DFT results

The (0 4 1) surface plane of ZnBeP2ON4 (space group Cmc21, no. 36) was studied in r²SCAN (remark: may be polar), where its surface energy σ equals 1.80 J m⁻².

Within r²SCAN, Zr4BeB7 (space group P-6m2, no. 187) is found to have a ρ_calc of 5.87 g/cm^3, a decomposition energy ΔE_d (compound minus competing phases) of 5 meV/atom, a cohesive energy E_c of 6.79 eV atom⁻¹ and a D(E_F) of 0.16 per eV per atom.

Within r²SCAN+rVV10, Sb2Te2Se (space group P-3m1, no. 164) (temperature: 300) is found to have a κ_ph ∥ c (300 K, BTE, r2SCAN) of 0.63 W/mK.

CoNiBe6 (space group P4/mmm, no. 123) was studied in r²SCAN, where its G-modulus equals 96 GPa and its modulus of elasticity equals 239 GPa.

Within r²SCAN's harmonic phonons, and in part a learned potential's expansion of a structure that it relaxed and DFT didn't, CaAl2C2 (space group P-3m1, no. 164) is found to have a zero-point renormalisation (ZPR) of the bandgap using r2SCAN phonons of -134 meV, an E_g(300 K) − E_g(static) with r2SCAN phonons of -152 meV and a dE_g/dT near 300 K (r2SCAN phonons) of -0.140 meV/K.

RaPbF6 (space group Cmme) was studied in r²SCAN, where its ρ_calc equals 7.03 g/cm^3, its decomposition energy ΔE_d (compound minus competing phases) equals 33 meV/atom and its cohesive energy E_c equals 4.11 eV atom⁻¹.

BaAcN4 (space group C2/m) was studied in r²SCAN, where its atomic volume equals 17.2 Å3/atom.

Within r²SCAN, ScC (space group P-62m, no. 189) is found to have a logarithmic average phonon frequency ω_log in r2SCAN of 38.5 meV, a r2SCAN London penetration depth λ_L in the clean limit of 117 nm, a r2SCAN superconducting coherence length in the clean limit of 1020 nm and a λ⟨ω²⟩ (r2SCAN) of 702 meV².